First-principles data

Compound	System	Theory	Remark	Result
β-Si₃N₄(0001) surface with 6.0 OH/nm² and 6.0 NH/nm²	ordered monolayer of the silanetriol C11H24O3Si (O-H* + R-Si(OH)3 → O-Si(OH)2R* + H2O, R = undec-10-enyl)	optB88-vdW on rev-vdW-DF2 geometries	this kind of calculation missed its lab check; the silanes aren't cross-linked	coverage Γ with the lowest energy per adsorbed molecule (2 or 4) 2.00 molecules/nm²
a-In–Ga–Zn–O with cation ratio In:Ga:Zn = 3:1:1	O atom (bonded to 3 In and 1 Zn; 2.88 Å from the defect) at an O vacancy holding one H (charge -1; as H on metal; the missing O was bonded to 3 In and 1 Ga; nearest metals Ga at 1.6 Å, In at 1.8 Å, In at 2.3 Å, In at 2.7 Å and In at 3.4 Å)	r²SCAN	not checked against measurements; a learned potential made the glass; metals trap two of the electrons, and in HSE06 such forms are almost never as stable as charge +1; without the cell's charged background, about 0.2 eV higher per unit of positive charge; with the core hole its sign may differ	initial-state oxygen 1s core-electron binding energy minus its mean value in the film without defects -0.06 eV; ΔE_B(O 1s, initial state) with respect to the same site in the defect-free cell -0.26 eV